First-principles data

crystal, symmetry, case, experimental value, method, remark, energy of formation [eV/atom]
Al7P2As3Bi2, "R3m, rhombohedral", -, -, PET-OMat-S (machine-learned potential), -, -0.3
CBrN, "P4/nmm, tetragonal", -, CBrN (Pmmn): formation enthalpy 33.58 kcal/mol (298 K), r²SCAN+rVV10, -, 0.4
NaHf2Cl6, "P-31m, trigonal", -, -, SCAN, doubtful: it includes the strain energy of another functional's geometry, -1.7
Ba3Cu, "Cmmm, orthorhombic", -, -, MACE-MPA-0 (machine-learned potential), -, 0.1
Pb3Cd2S5, R3m, -, -, rev-vdW-DF2, -, -0.6
Ir3Co4Ru, "Cm, monoclinic", -, -, PET-OMat-S (machine-learned potential), -, 0.1
RhCu2Al4, "Cmmm, orthorhombic", -, -, rSCAN, doubtful: it includes the strain energy of another functional's geometry, -0.5
RuTiTaO6, "P4_2nm, tetragonal", -, -, PBEsol, -, -2.4
La2ScSn2, Immm, -, -, SevenNet-l3i5 (machine-learned potential), -, -0.7
Cu2PbTe3, "Imm2, orthorhombic", -, -, PBEsol+D3, doubtful: it includes the strain energy of another functional's geometry, 0.0
Pd3Ta2S8, P-3m1, -, -, rVV10, -, -0.7
Pt5GeP, "P4/mmm, tetragonal", -, -, WC, doubtful: it includes the strain energy of another functional's geometry, -0.3
In4CO4, "Cmc2_1, orthorhombic", -, -, TPSS, -, -0.9
ordered PbMg0.5Hg0.5Te2, "Cmmm, orthorhombic", -, -, PBEsol, -, -0.3
Ag2CdGeSe3Te, "Cm, monoclinic", -, -, SOGGA, -, -0.2
MgGeAs2, P-4m2, -, -, PET-OMat-S (machine-learned potential), -, -0.2
Au3Te6BrCl2, P1, -, -, LDA, doubtful: it includes the strain energy of another functional's geometry, -0.2
Sc6PtS2, P-62m, -, -, LDA, doubtful: it includes the strain energy of another functional's geometry, -1.2
Sc3IrZn2, P4/mmm, -, -, PBEsol, -, -0.6
LuPd5Al4, "P4/mmm, tetragonal", -, -, r²SCAN, -, -0.9
C2H4P4, "Cc, monoclinic", -, -, rVV10, -, 0.1
Ta4Mo3Ir, "Pmmm, orthorhombic", -, -, PET-MAD-S 1.6 (machine-learned potential), -, -0.4
Co2Ni3Pt5Cu6, "P1, triclinic", "P1 ordered phase, 41% dissimilar pairs", -, SevenNet-0 (machine-learned potential), -, 0.0
Na2Mo2O7, "P-1, triclinic", -, "Na2Mo2O7 (Cmce): formation enthalpy -2245.1 kJ/mol, or -2.1153 eV/atom (298 K)", PBEsol, -, -2.0
Hf2W2N3, Imm2, -, -, PBEsol, -, -1.0
YbCoIn2, "Cmcm, orthorhombic", -, -, r²SCAN, doubtful, -0.2
CdMnTe2, "R3m, rhombohedral", -, -, PBEsol, not the ground state, -0.1
VPO5, "P4/nmm, tetragonal", -, VPO5 (phase not stated): formation enthalpy -1658.5 kJ/mol (298 K), TPSS, doubtful: it includes the strain energy of another functional's geometry, -2.2
NiGeS2, "P4/nmm, tetragonal", -, -, r²SCAN+rVV10, -, -0.2
Fe3Sn, Pm-3n, -, -, HSE06, doubtful: it includes the strain energy of another functional's geometry, 0.0
Ni5Pd, P4/mmm, spins ferromagnetic, -, r²SCAN, -, 0.0
Fe11Si5, "Pm-3m, cubic", -, -, r²SCAN, -, -0.2